When Tb2Au2Sn (P4/mbm) is calculated with DFT (r2SCAN), the ε<sub>1</sub> at 633 nm is -0.31 and the imaginary relative permittivity (2nk) at 633 nm is 24.